Calculated properties

| crystal | symmetry | system | functional | remark | energy of formation [eV] |
|---|---|---|---|---|---|
| TaNb2MoS8 | Cm | neutral Ta interstitial, 24-atom cell, from the pure elements | rVV10 | doubtful: the cells may differ in a second way, such as a distortion that only some of them made, so their differences needn't come from the stated change | -2.03 |